DFT results

L12 AlFe3(1 1 1) slab, 6.2 Å thick layer
functional: r2SCAN+rVV10
magnetization M: 1.89 μB/atom